PBE gives a (110)-oriented surface of L10 PtCo (9.4 Å thin film) a work function of 4.92 eV.

PBE predicts that the (100) surface of Ga3As2Bi (I-4m2) (6.3 Å film) has a work function of 4.43 eV.

LDA+SOC predicts that a (11-20)-oriented surface of VGe2Sb (R3m, rhombohedral) (5.5 Å thin film) has a work function of 4.44 eV.

LDA predicts that a (001)-oriented surface of NiCoSi4 (C2/m, monoclinic) (19.3 Å thin film) has a work function of 5.17 eV.

PBEsol gives a (100)-oriented surface of Ni4MoW (C2/m, monoclinic) (7.6 Å thin film) a work function of 5.26 eV.

PBE predicts that a neutral vacant Te site (next to 3 Ge) in a sheet of GeSb2Te4 (GST-124) (simulation box of 28 atoms) (remark: doubtful) has a work function of 4.15 eV.

LDA gives a (110)-oriented surface of AlIrMnTa (F-43m, cubic) (4.3 Å thin film) (remark: doubtful) a work function of 4.85 eV.

r2SCAN gives a (110)-oriented surface of rock-salt zirconium(IV) carbide (Fm-3m, cubic) (9.9 Å thin film) a work function of 3.10 eV. In the lab, ZrC (Fm-3m) shows a work function of 3.9 eV.

PBEsol gives the (100) surface of MnP-type NiSi (Pnma) (10.2 Å film) a work function of 4.90 eV. In the lab, NiSi (Pnma) shows a work function of 4.84 eV (approximate value).

PBE predicts that a (100)-oriented surface of NiPtCo (P4/nmm, tetragonal) (6.6 Å thin film) has a work function of 4.39 eV.

PBEsol gives a (11-20)-oriented surface of EuGe2-type calcium disilicide (3.9 Å thin film) a work function of 4.22 eV.

PBE predicts that a (11-20)-oriented surface of MoWB4 (R3m, rhombohedral) (7.5 Å thin film) has a work function of 4.95 eV.